RuCp2 adsorbed on α-quartz SiO2(10-10) with 7.6 vicinal silanols per nm², adsorbed as the whole molecule, 0.76 per square nanometre
functional: RPBE-D3//r2SCAN+rVV10
remark: the same calculation in r2SCAN+rVV10 missed its lab check
adsorption energy (negative if bound): -0.55 eV

tetragonal Ta in #136, hydrogen interstitial migration, top of the minimum-energy path for diffusion along [001], 3 Ta in the first coordination shell of H
functional: r2SCAN meta-GGA
remark: rough, from a coarse k-mesh
defect relaxation volume: 2.9 Å³

4H-SiC in #186, magnesium-boron pair (Mg(Si)–B(Si)), 4H polytype, charge -1, spin 1, on the quasi-cubic site of Si and the quasi-cubic site of Si, about C1 symmetry, nucleus: B with 4 C at 1.67 to 1.78 Å, part of the defect, 1.67 Å from the atom with the most spin
functional: HSE06 hybrid DFT
remark: the ground state is unsure; the sign means little, as η is near 1
e²qQ/h for ¹¹B: -0.46 MHz
nuclear quadrupole coupling asymmetry η: 0.97

amorphous In-Ga-Zn oxide (In:Ga:Zn = 2:3:1), In atom (neighbours O at 2.03, 2.11, 2.11 and 2.12 Å; nearest metal Zn at 2.85 Å; 2.0 Å from the defect) at an O vacancy (charge +2; the missing O was bonded to 2 In, 1 Ga and 1 Zn; nearest metals In at 2.0 Å, Zn at 2.0 Å, In at 2.4 Å, Ga at 2.6 Å and Ga at 3.6 Å)
functional: r2SCAN meta-GGA
remark: such values missed their lab check, which had only other elements; a learned potential made the glass
¹¹⁵In nuclear quadrupole coupling constant (C_Q): -295 MHz
asymmetry parameter of the nuclear quadrupole interaction: 0.61

reaction Sc(acac)3* → Sc(CH3C(O)CHC(CH2)O)(acac)2* + H* on Al/Sc-terminated Al3Sc(111) precovered with 10.3 Sc per nm², 2.03 nm² cell, acac: acetylacetonate
functional: harmonic transition-state theory on r2SCAN+rVV10//rev-vdW-DF2
remark: the same calculation in rev-vdW-DF2 missed its lab check on clean surfaces' barriers; the surface itself rearranges; may be too fast, as any rise to the separated fragments isn't counted
log10 of the probability of reaction per surface impingement from the gas at 300 °C: 0.0

In-Ga-O in the amorphous phase (In:Ga at. ratio 1:5), Ga atom (bonded to 5 O; to 4 O without the defect; 2.62 Å from the defect) at interstitial H (charge -1; as a hydroxyl; nearest metals Ga at 2.6 Å, Ga at 2.6 Å, Ga at 2.7 Å, Ga at 2.8 Å and Ga at 3.0 Å)
functional: HSE06 on r2SCAN geometries
remark: such values missed their lab check; a learned potential made the glass; metals trap two of the electrons, and in HSE06 such forms are almost never as stable as charge +1; includes a lasting rearrangement of the glass
⁷¹Ga C_Q: 16.0 MHz

GaN(10-10), with one NH2 on each top Ga and one H on each top N, reaction N-H* + InMe3 → N-InMe2* + CH4 (first ligand exchange), 0.99 nm² cell
functional: r2SCAN+rVV10
remark: charges from the smooth valence density
net Bader charge of the reacting H at the TS: 0.41 e
net Bader charge of the reacting In at the TS: 1.40 e
net Bader charge of the reacting C at the TS: -0.37 e

amorphous InGaZnO4 with 6.9 OH per nm², reaction OH* + H2O2 → OOH* + H2O (surface group's replacement), 1.16 nm² cell
functional: r2SCAN+rVV10
remark: one patch of a glass that a learned potential made
d(Ga–O) of the new bond in the product: 1.84 Å
d(H–O) of the new bond in the product: 0.97 Å